{"compound": "C16H12FIO3S", "space_group": "P-1", "method": "r2SCAN+rVV10", "number of 3p electrons per sulfur atom in filled states": 1.6, "normalized first moment of the occupied S 3p projected density of states about the VBM [eV]": -7.42, "number of 5p electrons per iodine atom in filled states": 5.0, "normalized first moment of the occupied I 5p projected density of states about the VBM [eV]": -1.67, "number of 2p electrons per fluorine atom in filled states": 5.2, "normalized first moment of the occupied F 2p projected density of states about the VBM [eV]": -6.10}